Calculated properties

crystal; functional; remark; electronic dielectric constant; static relative permittivity
amorphous Al82La18 oxide; r2SCAN+rVV10; a learned potential made the glass; 3.14; 12.8
non-crystalline 74ZnO·26GeO2; r2SCAN+rVV10; a learned potential made the glass; 3.75; 11.5